First-principles data

Within TASK, an O vacancy near the interface of amorphous HfO2 on amorphous In2O3 (1.0 Å into the amorphous HfO2 from interface 1) (remark: one site in one model; one charge is only metastable; a lower structure may be missing; the same calculation in HSE06 missed its lab check) is found to have a (+2/+1) charge transition level above the a-In$_2$O$_3$ VBM of 2.85 eV and a (+2/0) charge transition level above the a-In$_2$O$_3$ VBM of 2.44 eV.